Relaxed structures from a DFT study of the step O-HfI3* + H → O-HfI2* + HI (earlier: HfI4 binds at O-H and loses I as HI) on α-cristobalite SiO2(101) with 4.9 single silanols per nm²

They can include metastable forms, forms that only their symmetry keeps from distorting, and reference structures, such as a clean host or a free molecule. Many lattices were held, and may come from another functional. Learned potentials proposed many of the starting structures, and made any amorphous part.

A slab (15 H, 1 Hf, 2 I, 64 O and 32 Si atoms, net moment 1 μB), relaxed in r2SCAN+rVV10 with the first 40 atoms held:
114
Lattice="12.8567 0 0 -2.0524 12.6918 0 0 0 22" pbc="T T F"
H 7.08 2.814 4.75
H 3.353 5.987 4.75
H -0.375 9.16 4.75
H 8.755 12.333 4.75
H 1.73 0.184 5.224
H 10.859 3.357 5.224
H 7.132 6.53 5.224
H 3.405 9.703 5.224
O 5.86 1.102 6.082
Si 6.589 2.542 6.105
O 2.133 4.275 6.082
Si 2.862 5.715 6.105
O 11.262 7.448 6.082
Si -0.866 8.888 6.105
O 7.535 10.621 6.082
Si 8.264 12.061 6.105
O 9.266 0.518 6.524
O 5.539 3.691 6.524
O 1.812 6.864 6.524
O 10.942 10.037 6.524
Si 2.254 0.294 6.593
O 0 2.816 6.648
Si 11.383 3.467 6.593
O 9.129 5.989 6.648
Si 7.656 6.64 6.593
O 5.402 9.162 6.648
Si 3.929 9.813 6.593
O 1.675 12.335 6.648
O 2.383 1.84 7.04
O 11.512 5.013 7.04
O 7.785 8.186 7.04
O 4.058 11.358 7.04
Si 5.232 0.017 7.095
Si 1.505 3.19 7.095
Si 10.634 6.363 7.095
Si 6.907 9.536 7.095
O 7.806 2.577 7.164
O 4.078 5.75 7.164
O 0.351 8.923 7.164
O 9.48 12.096 7.164
Si 9.107 1.72 7.607
O 10.409 2.674 7.618
Si 5.378 4.896 7.607
O 6.683 5.849 7.616
Si 1.644 8.062 7.596
O 2.953 9.015 7.619
Si 10.783 11.237 7.605
O -0.774 12.197 7.614
O 5.228 0.646 8.589
O 1.528 3.838 8.568
O 10.652 7.008 8.571
O 6.967 10.16 8.58
O 8.914 1.158 9.114
O 5.189 4.37 9.125
O 1.395 7.445 9.065
O 10.613 10.66 9.103
Si 4.559 0.41 10.039
O 0.073 2.159 9.969
Si 0.848 3.581 10.003
O 9.223 5.329 9.991
Si 9.992 6.758 10.018
O 5.464 8.514 9.978
Si 6.304 9.899 10.018
O 1.71 11.695 10.024
O -0.182 4.779 10.334
O 5.28 11.119 10.318
O 3.59 1.638 10.425
O 8.965 7.956 10.361
Si 9.403 1.361 10.65
Si 1.904 7.649 10.584
Si 11.08 10.871 10.644
Si 5.66 4.574 10.664
O 3.38 7.01 10.746
O 10.874 0.755 10.887
O 7.131 3.962 10.891
O 2.055 9.216 10.926
O -0.317 10.239 10.917
O -1.651 12.441 11.006
Si 12.427 1.126 11.123
O 9.485 2.919 11.056
O 2.005 3.609 11.128
Si 8.68 4.317 11.144
O 5.761 6.134 11.105
O 11.159 6.783 11.136
Si 4.882 7.486 11.082
Si 1.241 10.599 11.137
O 5.749 0.379 11.153
O 7.422 9.899 11.177
Si 5.047 12.247 11.439
Si 3.337 2.794 11.544
Si -0.397 5.894 11.495
Si 8.776 9.065 11.537
O 8.358 0.539 11.59
O 4.608 3.79 11.605
O 0.891 6.875 11.579
O 10.002 10.117 11.576
O 4.979 8.333 12.485
O -0.204 1.824 12.576
O 8.887 5.03 12.594
O 1.622 11.178 12.591
H 4.97 10.453 12.825
O 4.701 11.392 12.845
O -0.751 5.169 12.906
H 0.676 1.732 12.968
O 2.972 2.172 12.993
H 9.784 5.006 12.957
H 8.586 7.397 13.011
O 8.619 8.36 12.979
H -0.378 4.295 13.071
H 4.833 7.871 13.316
H 3.699 1.943 13.598
Hf 2.803 11.674 14.044
I 6.005 1.44 14.71
I 1.695 10.658 16.266

A slab (15 H, 1 Hf, 2 I, 64 O and 32 Si atoms, net moment 1 μB), relaxed in rev-vdW-DF2 with the first 40 atoms held:
114
Lattice="12.8567 0 0 -2.0524 12.6918 0 0 0 22" pbc="T T F"
H 7.08 2.814 4.75
H 3.353 5.987 4.75
H -0.375 9.16 4.75
H 8.755 12.333 4.75
H 1.73 0.184 5.224
H 10.859 3.357 5.224
H 7.132 6.53 5.224
H 3.405 9.703 5.224
O 5.86 1.102 6.082
Si 6.589 2.542 6.105
O 2.133 4.275 6.082
Si 2.862 5.715 6.105
O 11.262 7.448 6.082
Si -0.866 8.888 6.105
O 7.535 10.621 6.082
Si 8.264 12.061 6.105
O 9.266 0.518 6.524
O 5.539 3.691 6.524
O 1.812 6.864 6.524
O 10.942 10.037 6.524
Si 2.254 0.294 6.593
O 0 2.816 6.648
Si 11.383 3.467 6.593
O 9.129 5.989 6.648
Si 7.656 6.64 6.593
O 5.402 9.162 6.648
Si 3.929 9.813 6.593
O 1.675 12.335 6.648
O 2.383 1.84 7.04
O 11.512 5.013 7.04
O 7.785 8.186 7.04
O 4.058 11.358 7.04
Si 5.232 0.017 7.095
Si 1.505 3.19 7.095
Si 10.634 6.363 7.095
Si 6.907 9.536 7.095
O 7.806 2.577 7.164
O 4.078 5.75 7.164
O 0.351 8.923 7.164
O 9.48 12.096 7.164
Si 9.108 1.715 7.629
O 10.419 2.675 7.649
Si 5.379 4.892 7.63
O 6.692 5.85 7.648
Si 1.645 8.057 7.618
Si 10.783 11.233 7.627
O -0.764 12.197 7.646
O 2.962 9.016 7.65
O 5.23 0.656 8.601
O 1.532 3.849 8.579
O 10.654 7.02 8.582
O 6.971 10.17 8.592
O 8.903 1.142 9.144
O 1.382 7.429 9.094
O 10.591 10.645 9.131
O 5.176 4.353 9.155
O 0.08 2.142 9.989
Si 0.841 3.586 10.02
O 9.224 5.316 10.01
Si 9.984 6.763 10.036
O 5.467 8.498 9.996
Si 6.297 9.903 10.037
O 1.715 11.678 10.043
Si 4.552 0.414 10.059
O -0.216 4.78 10.344
O 5.247 11.121 10.329
O 3.554 1.639 10.439
O 8.934 7.959 10.375
Si 1.915 7.623 10.621
Si 9.417 1.338 10.687
Si 5.67 4.549 10.703
Si 11.087 10.845 10.679
O 3.394 6.953 10.769
O 10.89 0.698 10.912
O 7.144 3.905 10.919
O -0.307 10.174 10.923
O 2.102 9.198 10.972
O 9.537 2.904 11.102
Si 4.895 7.466 11.12
O -1.601 12.421 11.054
O 5.739 0.408 11.194
Si 12.446 1.104 11.162
O 1.996 3.644 11.164
Si 8.697 4.298 11.183
O 5.805 6.117 11.156
O 11.151 6.812 11.174
O 7.41 9.927 11.219
Si 1.25 10.575 11.168
Si -0.414 5.888 11.532
Si 5.033 12.243 11.48
O 8.364 0.526 11.649
Si 3.318 2.791 11.584
O 0.897 6.856 11.638
Si 8.758 9.059 11.581
O 10.006 10.104 11.638
O 4.615 3.772 11.668
O 4.975 8.332 12.529
O -0.198 1.818 12.626
O 8.892 5.024 12.643
O 1.598 11.169 12.639
O -0.796 5.143 12.944
H 4.929 10.414 12.857
O 4.673 11.369 12.889
H 0.697 1.736 13.016
O 2.922 2.157 13.036
H 9.803 5.001 13.004
H 8.576 7.359 13.045
O 8.576 8.334 13.025
H -0.432 4.25 13.093
H 4.848 7.864 13.371
H 3.651 1.888 13.642
Hf 2.773 11.645 14.11
I 5.959 1.416 14.771
I 1.641 10.632 16.324

A slab (15 H, 1 Hf, 2 I, 64 O and 32 Si atoms, net moment 1 μB), relaxed in PBEsol with the first 40 atoms held:
114
Lattice="12.8567 0 0 -2.0524 12.6918 0 0 0 22" pbc="T T F"
H 7.08 2.814 4.75
H 3.353 5.987 4.75
H -0.375 9.16 4.75
H 8.755 12.333 4.75
H 1.73 0.184 5.224
H 10.859 3.357 5.224
H 7.132 6.53 5.224
H 3.405 9.703 5.224
O 5.86 1.102 6.082
Si 6.589 2.542 6.105
O 2.133 4.275 6.082
Si 2.862 5.715 6.105
O 11.262 7.448 6.082
Si -0.866 8.888 6.105
O 7.535 10.621 6.082
Si 8.264 12.061 6.105
O 9.266 0.518 6.524
O 5.539 3.691 6.524
O 1.812 6.864 6.524
O 10.942 10.037 6.524
Si 2.254 0.294 6.593
O 0 2.816 6.648
Si 11.383 3.467 6.593
O 9.129 5.989 6.648
Si 7.656 6.64 6.593
O 5.402 9.162 6.648
Si 3.929 9.813 6.593
O 1.675 12.335 6.648
O 2.383 1.84 7.04
O 11.512 5.013 7.04
O 7.785 8.186 7.04
O 4.058 11.358 7.04
Si 5.232 0.017 7.095
Si 1.505 3.19 7.095
Si 10.634 6.363 7.095
Si 6.907 9.536 7.095
O 7.806 2.577 7.164
O 4.078 5.75 7.164
O 0.351 8.923 7.164
O 9.48 12.096 7.164
Si 9.11 1.718 7.625
O 10.417 2.675 7.637
Si 5.382 4.896 7.627
O 6.691 5.85 7.634
Si 1.646 8.059 7.612
O 2.959 9.015 7.639
Si 10.784 11.236 7.621
O -0.765 12.196 7.634
O 5.221 0.632 8.606
O 1.536 3.839 8.577
O 10.659 7.012 8.579
O 6.969 10.154 8.594
O 8.922 1.167 9.149
O 1.384 7.443 9.091
O 10.6 10.677 9.134
O 5.199 4.394 9.166
O 0.075 2.144 9.983
Si 0.844 3.578 10.015
O 9.202 5.33 9.996
Si 9.98 6.762 10.025
O 5.43 8.519 9.996
Si 6.294 9.899 10.038
Si 4.555 0.412 10.07
O 1.692 11.695 10.086
O -0.208 4.774 10.327
O 8.949 7.971 10.349
O 5.275 11.136 10.328
O 3.586 1.655 10.442
Si 1.875 7.64 10.627
Si 9.396 1.376 10.7
Si 5.648 4.606 10.724
Si 11.055 10.878 10.69
O 3.355 6.996 10.807
O 10.872 0.775 10.973
O 7.122 3.997 10.994
O 2.036 9.209 10.985
O -0.343 10.225 10.966
O 9.476 2.938 11.117
Si 4.851 7.519 11.138
O -1.656 12.446 11.086
O 5.746 0.396 11.193
Si 12.435 1.149 11.184
O 1.992 3.632 11.158
Si 8.685 4.353 11.202
O 5.746 6.168 11.191
O 11.14 6.796 11.162
O 7.397 9.89 11.223
Si 1.216 10.596 11.2
Si -0.43 5.87 11.513
Si 5.04 12.243 11.482
O 8.352 0.545 11.65
Si 3.323 2.8 11.581
O 0.864 6.852 11.63
Si 8.758 9.044 11.569
O 9.975 10.119 11.626
O 4.594 3.806 11.664
O 4.933 8.423 12.519
O -0.16 1.893 12.622
O 8.962 5.096 12.637
O 1.583 11.159 12.676
H 4.907 10.377 12.797
H 9.901 5.07 12.934
O 12.028 5.105 12.907
O 4.686 11.347 12.875
H 0.76 1.837 12.965
O 2.921 2.168 13.027
H -0.504 4.187 13.01
H 8.631 7.317 12.994
O 8.604 8.295 12.997
H 4.693 8.008 13.366
H 3.647 1.854 13.622
Hf 2.819 11.553 14.104
I 5.88 1.348 14.773
I 1.864 10.417 16.322
